We ran r²SCAN on Ag₃AuO₂ (space group R3̄m) and found that its cell volume per atom is 17.8 A^3/atom. We ran r²SCAN on La₄Co₂Sn₅ (space group C2/m) and found that its cell volume per atom is 26.8 A^3/atom.